Simulation summary

Formula & System & Theory & Length of the new Ga-Ge bond in the product [Å] & Length of the new C-Ge bond in the product [Å] \\
\hline
otherwise H-covered Si(001)-2×1 & reaction Ga(CH3)3(g) → Ga(CH3)2* + CH3* (dissociative adsorption) at neighbouring atoms of two dimers in one row (bare Ge and bare Ge), 2.36 nm² cell & r2SCAN+rVV10 & 2.43 & 1.97 \\